β-ZrF₄(100) + 1 ZrF₄ unit, added Zr atom (originally bonded to 6 F) carrying 2 py (py = pyridine), 1.54 nm² cell
functional: r2SCAN+rVV10
remark: a state may be metastable; crowded by its periodic images
Bader charge of the Zr atom: 2.79 e
total Bader charge of the ligands: 0.31 e
outward displacement of the Zr atom: 0.47 Å
length of the Zr atom's shortest bond to the surface: 2.11 Å
number of the Zr atom's remaining bonds to the surface: 3